Calculated properties

Crystal  Space group  Case  Method  Result
Bi1 F16 K1 O4 Ta4  #34  -  r²SCANh  magnetic moment per atom 0.0 μ_B/atom
Ba1 F4 Pd1  #127  -  HSE  calculated bandgap 3.7 eV
F4 Tb1 Tl1  #156  -  r²SCAN  K_0 58 GPa
AuO2 (gold dioxide)  #136  (210) surface plane  r²SCAN  work function φ 6.7 eV